First-principles data

[r2SCAN+rVV10] Cd16S15 (I-43m, #217): density = 4.99 g/cm³, energy above competing phases = 39 meV/atom, cohesive energy = 2.90 eV/atom
[r2SCAN+rVV10] AlBeMgAgSe4 (I-4, #82): density = 4.44 g/cm³, energy above competing phases = 27 meV/atom, cohesive energy = 3.86 eV/atom
[r2SCAN+U] TiCrSbO6 (Cmm2, #35): density = 5.48 g/cm³, energy above competing phases = 15 meV/atom
[DFT-r2SCAN] ordered Sc0.0625Ga0.9375N (I-43m, #217): density = 5.91 g/cm³, energy above competing phases = 44 meV/atom, cohesive energy = 4.56 eV/atom
[DFT-r2SCAN] Pd6LaNa2KB2 (R-3m, #166): density = 5.43 g/cm³, energy above competing phases = 103 meV/atom, cohesive energy = 4.01 eV/atom, states at Fermi level = 0.28 per eV per atom
[DFT-r2SCAN] Pd3FeV2 (P4/mmm, #123): density = 9.44 g/cm³, energy above competing phases = 144 meV/atom, cohesive energy = 4.51 eV/atom, states at Fermi level = 0.78 per eV per atom
[DFT-r2SCAN] BaTlI3 (Cmcm, #63): density = 5.03 g/cm³, cohesive energy = 3.10 eV/atom
[r2SCAN+rVV10] TaNi2Te2 (Pnma): density = 9.30 g/cm³, energy above competing phases = 3 meV/atom, cohesive energy = 5.02 eV/atom, states at Fermi level = 0.47 per eV per atom
[r2SCAN+U] MnHgO3 (P-1, #2): density = 8.42 g/cm³, energy above competing phases = 44 meV/atom
[DFT-r2SCAN] Pt2NiP6 (Pbca, #61): density = 7.79 g/cm³, energy above competing phases = 19 meV/atom, cohesive energy = 4.69 eV/atom
[DFT-r2SCAN] cesium tetrathioantimonate (Cs3SbS4) (Pnma, #62): density = 3.61 g/cm³, cohesive energy = 3.17 eV/atom
[DFT-r2SCAN] HfBi12O20 (R3, #146): density = 8.65 g/cm³, energy above competing phases = 62 meV/atom, cohesive energy = 4.20 eV/atom